crystal, space group, method, longitudinal speed of sound in a polycrystal [km/s], transverse speed of sound in a polycrystal [km/s], elastic Debye temperature [K]
B2 IrAl, Pm-3m, MACE-MPA-0 (machine-learned potential), 5.554, 2.867, 400.0